DFT results

VMn3Ge2C2 [P3m1] by r2SCAN meta-GGA -> D(E) averaged from about 0.2 eV below to about 0.2 eV above EF 0.312 states/eV per atom, near-EF spin polarization -47.53 %, highest spin moment of any atom 2.384 μ_B
Au3Pt [No. 12] by DFT-LDA -> D(E) averaged from about 0.2 eV below to about 0.2 eV above EF 0.403 states/eV per atom, ⟨vF⟩ 7.545 10⁵ m/s
C3Ge2HfSi4 [No. 8] by HLE17 -> D(E) averaged from about 0.2 eV below to about 0.2 eV above EF 0.196 states/eV per atom
Mg4RhAg [P4/mmm], at 4.5 GPa by MS-B86bl -> D(E) averaged from about 0.2 eV below to about 0.2 eV above EF 0.278 states/eV per atom
Be2P4PbSi [No. 82] by DFT-LDA -> D(E) averaged from about 0.2 eV below to about 0.2 eV above EF 0.016 states/eV per atom
D022 NbAl3 [I4/mmm], -0.5% uniaxial strain along [100] by r2SCAN meta-GGA -> D(E) averaged from about 0.2 eV below to about 0.2 eV above EF 0.146 states/eV per atom, strain energy 0.277 meV/atom, uniaxial stress (tension positive) -1.136 GPa, ⟨vF⟩ 2.996 10⁵ m/s
AuGa2Zr [No. 123] by LAK -> D(E) averaged from about 0.2 eV below to about 0.2 eV above EF 0.343 states/eV per atom, ⟨vF⟩ 6.751 10⁵ m/s
NPtTi2 [No. 166], using the Ti2RhN cell parameters by HISS -> D(E) averaged from about 0.2 eV below to about 0.2 eV above EF 0.375 states/eV per atom, ⟨vF⟩ 5.451 10⁵ m/s
CIrSr2Zn [No. 123] by r2SCAN meta-GGA -> D(E) averaged from about 0.2 eV below to about 0.2 eV above EF 0.466 states/eV per atom, intraband plasma frequency ωp (isotropic average) 4.453 eV, bare in-plane plasma frequency ωp,ab 3.324 eV, Drude plasma frequency for light polarized along c 6.114 eV, mean ρ0 × λ over crystal directions 16.24 10⁻¹⁶ Ω m², ab-plane ρ × λ 24.85 10⁻¹⁶ Ω m²
Al3CuRh [No. 107], using the AgCuAl3 cell parameters by DFT (PBEsol) -> D(E) averaged from about 0.2 eV below to about 0.2 eV above EF 0.374 states/eV per atom
FeInRh2 [No. 225] by DFT (PBEsol) -> D(E) averaged from about 0.2 eV below to about 0.2 eV above EF 1.094 states/eV per atom, ⟨vF⟩ 1.795 10⁵ m/s, near-EF spin polarization -83.15 %, highest spin moment of any atom 3.272 μ_B
A15 GaV3, shear strain of +5.4% between the [110] and [001] directions by OFR2 -> D(E) averaged from about 0.2 eV below to about 0.2 eV above EF 1.595 states/eV per atom, strain energy 1.469 meV/atom, τ_shear 1.257 GPa
Hf2O [No. 164] by optB88-vdW -> D(E) averaged from about 0.2 eV below to about 0.2 eV above EF 0.232 states/eV per atom, ⟨vF⟩ 6.518 10⁵ m/s, intraband plasma frequency ωp (isotropic average) 4.218 eV, bare in-plane plasma frequency ωp,ab 3.569 eV, Drude plasma frequency for light polarized along c 5.282 eV, mean ρ0 × λ over crystal directions 18.98 10⁻¹⁶ Ω m²
CrNb6 [No. 12], -0.5% axial strain in the [100] direction by HSE12s -> D(E) averaged from about 0.2 eV below to about 0.2 eV above EF 0.915 states/eV per atom, strain energy 0.255 meV/atom, uniaxial stress (tension positive) -0.744 GPa
CuGeRh2 [No. 225] by r2SCAN+rVV10 -> D(E) averaged from about 0.2 eV below to about 0.2 eV above EF 0.367 states/eV per atom, ⟨vF⟩ 5.490 10⁵ m/s, intraband plasma frequency ωp (isotropic average) 5.379 eV, mean ρ0 × λ over crystal directions 12.16 10⁻¹⁶ Ω m²
TiIrAl5 [P4/mmm] by OFR2 -> D(E) averaged from about 0.2 eV below to about 0.2 eV above EF 0.417 states/eV per atom